Computed values

amorphous InGaZnO4 of low density (4.75 g/cm³), O atom (bonded to 2 Ga and 1 Zn; 2.94 Å from the defect) at interstitial H (charge -1; as H on metal; nearest metals Ga at 1.7 Å, Zn at 1.7 Å, Zn at 3.4 Å, In at 3.6 Å and Zn at 3.6 Å) | LAK on r2SCAN geometries (remark: such values missed their lab check; a learned potential made the glass; usually not the lowest form at this charge; the sign means little, as η is near 1) | quadrupole coupling C_Q of ¹⁷O: -4.11 MHz
free-standing rutile (P42/mnm) GeO2(001) slab with 3 cation layers, unpassivated, symmetry enforced | r2SCAN+rVV10 (remark: not checked against measurements; keeps its phase only while its symmetry is held; the k-mesh can miss a band edge) | ionisation energy (mean of both faces): 7.20 eV | electron affinity (mean of both faces): 6.02 eV | theoretical band gap (counting any surface states): 1.18 eV
the reaction Mo(NH)(OH)Cl2* → Mo(NH)(OH)Cl* + Cl* on Mo/N-terminated β-Mo2N(001) | RPBE//rev-vdW-DF2 (remark: the program warned about an electronic state) | activation barrier from the adsorbed reactant: 0.74 eV
gas-phase reaction Hf(CH3)2Cp2 + cyclo[CH2SiH2CH2SiH2] → Hf(CH2SiH2CH2SiH2(cyclo[CHCHCHCHCH]))(CH3)2Cp, second reactant: a molecular model of a carbosilane ring of two Si; surface modeled: a low-k organosilicate | PBE0-D3(BJ)//ωB97X-D3(BJ) (remark: not checked against measurements) | reaction enthalpy at 298 K: 69.3 kJ/mol
Mo(110) with 3.6×10¹⁴ Br/cm² on its terrace, etch step *MoBr + *Br → MoBr2(g) (the Mo is an adatom, and takes Br from the terrace), surface area of 1.12 nm² per cell | RPBE//r2SCAN+rVV10 (remark: not checked against measurements; the open-shell product is less sure) | reaction energy (to the separated products): 4.38 eV | desorption energy of the gaseous product: 4.60 eV
gaseous Hf(NEt2)3, name: tris(diethylamido)hafnium | ωB97X-D3(BJ) | zero-point energy: 11.356 eV
SiBrCl3(a) → SiBrCl2(a) + Cl(a) on the Si-terminated (10-12) face of TaSi2 | harmonic transition-state theory on optB88-vdW//rev-vdW-DF2 (remark: the same calculation in rev-vdW-DF2 missed its lab check on barriers) | log10 of the forward rate constant in s⁻¹ (200 °C): 7.0 | log10 of the forward rate constant in s⁻¹ (300 °C): 7.9 | log10 of the forward rate constant in s⁻¹ (400 °C): 8.6 | log10 of the backward rate constant in s⁻¹ (300 °C, per site at unit coverages): -1.2 | log10 of the reaction probability per collision from the gas (300 °C): -4.1
interfacial Bi in the Cu(111)/Ti-TiN(111) coincidence interface (Ti-terminated TiN), solute coverage 1 atom per 0.66 nm², 4:3 coincidence cell, 30° rotation, TiN strained -2.4% and -2.4% | r2SCAN (remark: not checked against measurements; an idealized interface, with no sites tried inside the TiN) | segregation energy from a substitutional site in bulk Cu (negative if bound) (most stable site): -0.40 eV